{"formula": "ScIrO4", "sg": "P2_1/c", "xc": "SevenNet-0 (machine-learned potential)", "V/N [Å3/atom]": 11.5}
{"formula": "Al2SbP", "sg": "P-4m2", "xc": "optB88-vdW", "bulk modulus B0 [GPa]": 62}
{"formula": "LaH2Cl", "sg": "R-3m", "case": "two-dimensional (2D) nanosheet, 1 layer thick", "xc": "HSE06+BSE", "remark": "doubtful", "binding energy Eb of the lowest-energy direct exciton [eV]": 0.838, "optical gap (lowest bright exciton) [eV]": 2.993}
{"formula": "ScIn2GaO6", "sg": "Cm", "case": "neutral H_i, 30-atom cell, chemical potentials of the pure elements", "xc": "HSE06", "remark": "doubtful: it includes the strain energy of another functional's geometry", "E_form [eV]": 0.97}